First-principles data

RuAl4Ni5 (space group P3m1, trigonal) was studied in r2SCAN meta-GGA, where its magnetization M equals 0.34 Bohr magnetons per atom.
trirutile Ta2VO6 ((100)-plane biaxial strain: +1%) was studied in GGA-PBEsol (remark: not the ground state), where its calculated bandgap energy equals 0.00 eV.
Co2Pd3Fe (space group Pmm2, orthorhombic) (-1.5% [001] uniaxial strain) was studied in r2SCAN meta-GGA, where its magnetization M equals 1.34 Bohr magnetons per atom.
Within rSCAN, TiPtGa (space group P63/mmc, hexagonal) is found to have a DOS within ~0.2 eV of EF of 0.566 states/eV per atom.